compound, space group, system, theory, remark, result
ZrSeTe, -, sheet, PBE+SOC, -, "near-Fermi-level density of states (DOS, window half-width ≈ 0.2 eV) 0.271 states/eV per atom"
Pb₂Ge₂C, Cm, on the lattice of Sn2Ge2C, vdW-DF-C09, doubtful, "near-Fermi-level density of states (DOS, window half-width ≈ 0.2 eV) 0.266 states/eV per atom"
LaCoO₂S, Pmm2, -, LDA+U, -, "near-Fermi-level density of states (DOS, window half-width ≈ 0.2 eV) 0.269 states/eV per atom; spin polarization ratio near the Fermi energy 45.28 %; highest spin moment of any atom 1.945 μ_B"
Ni₃Cu₃Al₂, P4̄m2, -1.5% biaxial strain in the (110) plane, PBE, -, "near-Fermi-level density of states (DOS, window half-width ≈ 0.2 eV) 0.344 states/eV per atom"
Hf₂Ti₃N₅, R3̄m, +2% biaxial strain in the (0001) plane, PBE, -, "near-Fermi-level density of states (DOS, window half-width ≈ 0.2 eV) 0.397 states/eV per atom; strain-induced change in total energy 11.62 meV/atom; mean in-plane stress (negative in compression) 8.801 GPa"
face-centered cubic niobium metal, -, -, PBE, -, "near-Fermi-level density of states (DOS, window half-width ≈ 0.2 eV) 1.532 states/eV per atom; Fermi velocity averaged over the Fermi surface 4.894 10⁵ m/s; energy relative to bcc 323.8 meV/atom"
V₂Co₃Cu₃, C2/m, -3% uniaxial strain along [001], PBEsol, -, "near-Fermi-level density of states (DOS, window half-width ≈ 0.2 eV) 0.632 states/eV per atom; strain-induced change in total energy 4.965 meV/atom"
CuSnO₂, I4mm, -, PBE, -, "near-Fermi-level density of states (DOS, window half-width ≈ 0.2 eV) 0.547 states/eV per atom; Fermi velocity averaged over the Fermi surface 3.101 10⁵ m/s"
hafnium ditelluride, P3̄m1, -, r2SCAN+rVV10, -, "near-Fermi-level density of states (DOS, window half-width ≈ 0.2 eV) 0.146 states/eV per atom"
Mn₂CuAl, Pmmm, +0.75% shear strain between [010] and [100], LDA, -, "near-Fermi-level density of states (DOS, window half-width ≈ 0.2 eV) 0.941 states/eV per atom; Fermi velocity averaged over the Fermi surface 2.600 10⁵ m/s; spin polarization ratio near the Fermi energy 15.18 %; highest spin moment of any atom 2.207 μ_B; strain-induced change in total energy 0.301 meV/atom; shear stress component 1.094 GPa"
ZrWN₂, Imm2, -, PBEsol, doubtful, "near-Fermi-level density of states (DOS, window half-width ≈ 0.2 eV) 0.044 states/eV per atom"
hcp Ru, P63/mmc, -, LDA, -, "near-Fermi-level density of states (DOS, window half-width ≈ 0.2 eV) 0.773 states/eV per atom"
AlNb₃, R3̄m, on the lattice of AlMo3, PBEsol, -, "near-Fermi-level density of states (DOS, window half-width ≈ 0.2 eV) 0.739 states/eV per atom; Fermi velocity averaged over the Fermi surface 4.895 10⁵ m/s"
TiNiSi₄, R3̄m, -, LAK, -, "near-Fermi-level density of states (DOS, window half-width ≈ 0.2 eV) 0.302 states/eV per atom"
CuIn₄, Ccce, -, LDA, -, "near-Fermi-level density of states (DOS, window half-width ≈ 0.2 eV) 0.389 states/eV per atom"
PbZn₂PSb, P4mm, at 2 GPa, PBE, -, "near-Fermi-level density of states (DOS, window half-width ≈ 0.2 eV) 0.401 states/eV per atom"
AgIn, Pm, -, PBEsol, doubtful: this method may have relaxed the cell to another structure than the given one, "near-Fermi-level density of states (DOS, window half-width ≈ 0.2 eV) 0.294 states/eV per atom"
Sr2HfRuO6, C2/m, +0.5% biaxial strain in the (100) plane, PBE, -, "near-Fermi-level density of states (DOS, window half-width ≈ 0.2 eV) 0.265 states/eV per atom; spin polarization ratio near the Fermi energy -98.63 %; highest spin moment of any atom 1.453 μ_B"
Ir₃PdGeSi₃, Pm, -, PBE, -, "near-Fermi-level density of states (DOS, window half-width ≈ 0.2 eV) 0.239 states/eV per atom"
Co2ZrSi2, I4/mmm, +2.25% shear strain between [100] and [001], LDA, -, "near-Fermi-level density of states (DOS, window half-width ≈ 0.2 eV) 0.520 states/eV per atom"
AuBiS2, P3m1, -, PBE+D3(BJ), -, "near-Fermi-level density of states (DOS, window half-width ≈ 0.2 eV) 0.258 states/eV per atom; Fermi velocity averaged over the Fermi surface 4.909 10⁵ m/s"
SiGe, I4̄m2, -, PBEsol, -, "near-Fermi-level density of states (DOS, window half-width ≈ 0.2 eV) 0.373 states/eV per atom; Fermi velocity averaged over the Fermi surface 12.96 10⁵ m/s"
rutile niobium dioxide, -, -, r²SCAN, -, "near-Fermi-level density of states (DOS, window half-width ≈ 0.2 eV) 0.464 states/eV per atom"
GdPtHgMg, F4̄3m, -, PBEsol+U, -, "near-Fermi-level density of states (DOS, window half-width ≈ 0.2 eV) 0.565 states/eV per atom; Fermi velocity averaged over the Fermi surface 6.937 10⁵ m/s; spin polarization ratio near the Fermi energy 1.57 %; highest spin moment of any atom 7.080 μ_B"
LaAgZn, P6̄m2, -, revPBE+D3(BJ), -, "near-Fermi-level density of states (DOS, window half-width ≈ 0.2 eV) 0.599 states/eV per atom"
WReSeTe₃, P3m1, -, optB88-vdW, -, "near-Fermi-level density of states (DOS, window half-width ≈ 0.2 eV) 0.519 states/eV per atom"
NbMoN₂, P3̄m1, -, PBEsol, -, "near-Fermi-level density of states (DOS, window half-width ≈ 0.2 eV) 0.391 states/eV per atom; Fermi velocity averaged over the Fermi surface 6.107 10⁵ m/s"
PtTe2, P-3m1, +2% uniaxial strain along [0001], LDA, -, "near-Fermi-level density of states (DOS, window half-width ≈ 0.2 eV) 0.429 states/eV per atom; Fermi velocity averaged over the Fermi surface 5.477 10⁵ m/s"
AuAlI₄, R3̄m, -, PBE+D3, -, "near-Fermi-level density of states (DOS, window half-width ≈ 0.2 eV) 0.977 states/eV per atom"
NbVC₂, P4/mmm, -, AM05, -, "near-Fermi-level density of states (DOS, window half-width ≈ 0.2 eV) 0.501 states/eV per atom; Fermi velocity averaged over the Fermi surface 5.212 10⁵ m/s"
PdTaNbS6, -, "sheet, +3% uniaxial strain along a shortest lattice vector", PBEsol, -, "near-Fermi-level density of states (DOS, window half-width ≈ 0.2 eV) 0.138 states/eV per atom; strain-induced change in total energy 9.325 meV/atom; in-plane uniaxial stress (+ tensile, − compressive) 3.052 N/m"
TaMoSe2Te2, P3m1, -, PBE, -, "near-Fermi-level density of states (DOS, window half-width ≈ 0.2 eV) 0.500 states/eV per atom"